DFT results

According to transition-state theory on r²SCAN+rVV10, the reaction Ru(tmm)(CO)3 → Ru(tmm)(CO)2* + CO (Ru(tmm)(CO)3 = tricarbonyl(trimethylenemethane)ruthenium) on OH-terminated amorphous SiO2 (4.1 OH nm⁻²) (cell footprint 1.45 nm², gas pressure set to 10 Pa) (remark: this method missed its lab check on sticking probabilities; one patch of a glass that a learned potential made; the adsorbed and transition states count from slightly different forms of the surface; the saddle may be that of another motion; the slab has a lower form; with estimated vibrations) has a common logarithm of the net per-site reaction rate in s⁻¹ at 150 °C, competition from other reactions ignored of -14.3, a common logarithm of the net per-site reaction rate in s⁻¹ at 250 °C, competition from other reactions ignored of -11.9, a common logarithm of the net per-site reaction rate in s⁻¹ at 350 °C, competition from other reactions ignored of -10.3 and a common logarithm of the net per-site reaction rate in s⁻¹ at 450 °C, competition from other reactions ignored of -9.1.